First-principles data

Crystal & Space group & Method & Magnetization M [μB per atom] \\
\hline
tetragonal CrZnSi$_{4}$O$_{10}$ & P4/ncc & vdW-DF-cx & 0.2 \\